DFT results

Cu2S2Se2SnZn (Fmm2) by Boltzmann equation in r2SCAN → share of the lattice thermal conductivity that is tunnelling between modes in r2SCAN at 300 K 2.00 %, ratio of the best direction's lattice thermal conductivity to the worst's at 300 K by the Boltzmann equation in r2SCAN 1.33, lattice thermal conductivity in its worst direction at 300 K by the Boltzmann equation in r2SCAN 6.14 W/(m K), mean width of the phonons, as a share of their frequency, in r2SCAN at 300 K 2.4 %, mean lattice thermal conductivity at 300 K by the Boltzmann equation in r2SCAN 7.20 W/(m K)
K4PbGe3 (P-4b2) by Boltzmann equation in r2SCAN → share of the lattice thermal conductivity that is tunnelling between modes in r2SCAN at 300 K 62 %, ratio of the best direction's lattice thermal conductivity to the worst's at 300 K by the Boltzmann equation in r2SCAN 1.22, lattice thermal conductivity in its worst direction at 300 K by the Boltzmann equation in r2SCAN 0.22 W/(m K), mean width of the phonons, as a share of their frequency, in r2SCAN at 300 K 6.7 %, mean lattice thermal conductivity at 300 K by the Boltzmann equation in r2SCAN 0.25 W/(m K)